Simulation summary

## near-interface Al_Ga plus F in an a-Al₂O₃/a-InGaZnO₄ stack, 6.3 Å into the a-InGaZnO₄ from interface 1
hybrid DFT (HSE06) results
remark: one site in one model; not checked against measurements
binding energy relative to interstitial F 6.3 Å into amorphous InGaZnO₄, bound positive, Fermi level at the amorphous InGaZnO₄ valence band edge: 0.39 eV
binding energy relative to interstitial F 6.3 Å into amorphous InGaZnO₄, bound positive, midgap Fermi level of amorphous InGaZnO₄: -0.36 eV